TbAg₂Si₂(001) slab (I4/mmm), terminated by 2 Ag over Si
functional: r²SCAN
work function: 4.26 eV

La₂AlSb₄(100) slab (P-4m2), terminated by half a layer of LaSb₂ over LaAlSb₂
functional: r2SCAN+rVV10
work function: 4.21 eV

Ni₂GaO₄(100) slab (Fd-3m), terminated by Ni₂O₄ over Ga
functional: r²SCAN
work function: 5.61 eV

BaAg₂GaSn(112) slab (Imm2), terminated by Ag over Ag and BaSn
functional: r²SCAN
work function: 3.34 eV

HfCoSi(100) slab (Pnma), terminated by half a layer of Hf over Co
functional: r²SCAN
work function: 3.75 eV

La₃GaO(100) slab (Pm-3m), terminated by LaGa over La₂O
functional: r2SCAN+rVV10
work function: 2.42 eV

Sc₃Co₂Ge₃(100) slab (Cmcm), terminated by Sc₃Co₂Ge₃ over Sc₃Co₂Ge₃
functional: r²SCAN
work function: 4.28 eV

CdIn4Sb4S (R3m), (10-11) surface, ending in half a plane of Sb over In and Sb
functional: r2SCAN+rVV10
work function: 4.19 eV